Simulation summary

Calculations on Ni3Ag6Sn2Bi (space group P3m1) with GGA-PBEsol yield a formation enthalpy of 0.06 eV atom⁻¹.